formula; symmetry; system; method; remark; result
AlCu₂Sc₃; P4/mmm, tetragonal; neutral scandium monovacancy (V_Sc) (8-fold site), 24-atom cell, from the pure elements; r²SCAN-L; doubtful: it includes the strain energy of another functional's geometry; formation energy 2.1 eV
(0 1 0) NaO₃ surface; Imm2, orthorhombic; 13.5 Å film; vdW-DF; doubtful: it includes the strain energy of another functional's geometry; surface energy 0.7 J/m²
(0 1 0) Ni₃Pt₂Co surface; Cm, monoclinic; 5.3 Å film; r²SCAN+rVV10; doubtful: it includes the strain energy of another functional's geometry; surface energy 2.5 J/m²
(1 0 1) RuV₈ surface; I4/mmm, tetragonal; 11.2 Å film; N12; -; work function 3.5 eV
Nb₂TiSi₆; C222, orthorhombic; -; r2SCAN; -; "lattice constant a 4.759 Å; lattice constant b 8.280 Å; lattice constant c 6.567 Å"
Cu₂NiPt; I4/mmm, tetragonal; neutral nickel antisite on the copper site (Ni_Cu), 32-atom cell; HSE06; doubtful: the cells may be in different spin or electronic states, so their differences needn't come from the stated change; density of states within about 0.4 eV of the Fermi level 0.268 states/eV per atom
V₅B₂Ge; I4/mcm, tetragonal; -; SOGGA11; -; density of states within about 0.4 eV of the Fermi level 0.487 states/eV per atom
(1 0 0) FeNi₃ surface; P4/nmm, tetragonal; 4.9 Å film; HSE06; -; "density of states within about 0.2 eV of the Fermi level 0.321 states/eV per atom; spin polarisation near the Fermi level -26.59 %; largest spin moment on one atom 3.201 μB"